Ti3Co3NiPtAl2 [#8], under uniaxial strain of -3.6% in the [010] direction, other dimensions fixed | DFT-PBEsol | total magnetic moment per atom 0.1 Bohr magnetons per atom
VNi3Se4 [#44] | DFT-r2SCAN | total magnetic moment per atom 0.1 Bohr magnetons per atom
PdNi2 [#164], biaxially strained by +0.75% in the (0001) plane | rSCAN | total magnetic moment per atom 0.6 Bohr magnetons per atom
SO2 [P21], at 1 GPa | HSE06+D3 | theoretical minimum direct band gap 4.731 eV